Calculated properties

atomic N adsorbed on Si/Ti-terminated Ti5Si3(0001); rev-vdW-DF2 (remark: this method missed its lab check; the program warned about an electronic state; an adsorbed atom has sunk below the surface); reaction energy of formation from gaseous NH3 and gaseous H2 -3.50 eV
Ru substituting for Ni at the coincidence interface of NiAl(110) with O-terminated α-quartz SiO2(0001), one solute atom per 1.74 nm², matched at 15:8 surface cells, rotated by 30°, SiO2 strained by 2.9% and 0.8%; DFT (PBEsol) (remark: not checked against measurements; an idealized interface, with no sites tried inside the SiO2; the partner has distorted); segregation energy at the most stable site, relative to a substitutional site in bulk NiAl (negative = favorable segregation) -0.13 eV